Simulation summary

Formula, Case, Method, Remark, ¹⁷O quadrupole coupling C_Q (eQV_zz/h) [MHz]
amorphous InGaZnO4 of low density (4.75 g/cm³), "O atom (bonded to 2 In and 1 Zn; 2.64 Å from the defect) at interstitial H (charge -1; as H on metal; nearest metals In at 1.9 Å, In at 2.1 Å, In at 2.8 Å, In at 2.8 Å and Zn at 2.9 Å)", HSE06 on r2SCAN geometries, such values missed their lab check; a learned potential made the glass; the structure isn't a minimum in HSE06; usually not the lowest form at this charge, 4.81